Simulation summary

Calculations on the reaction O-H* + Mn(EtCp)2 → O-Mn(EtCp)* + EtCpH (Mn(EtCp)2 = bis(ethylcyclopentadienyl)manganese) on methylated amorphous SiO2 (a model of SiOCH), with 2.8 Si-CH3 and 1.4 OH per nm² (1.45 nm² cell) with r2SCAN+rVV10 (remark: one patch of a glass that a learned potential made; the slab may have a lower form) yield a QTAIM charge of the reacting O atom at the transition state of -1.51 e, a QTAIM charge of the reacting H atom at the transition state of 0.46 e and a QTAIM charge of the reacting Mn atom at the transition state of 1.34 e.
Calculations on the reaction Hf(NMe2)4 → HfC8H24N4(H)* (in which the surface's O-H bond parts, with what it took from the surface in brackets; Hf(NMe2)4 = tetrakis(dimethylamido)hafnium) at a full inhibitor layer of (dimethylamino)dimethyl(3,3,3-trifluoropropyl)silane (bound by SiMe2(C2H4CF3)(NMe2) + H* → SiC5H10F3* + C2H7N; 1.7 per nm²) on amorphous HfO2 with 6.7 OH per nm² (1.19 nm² cell) with r2SCAN+rVV10 (remark: one patch of a glass that a learned potential made) yield a QTAIM charge of the reacting O atom at the transition state of -1.32 e, a QTAIM charge of the reacting H atom at the transition state of 0.57 e and a QTAIM charge of the reacting N atom at the transition state of -1.18 e.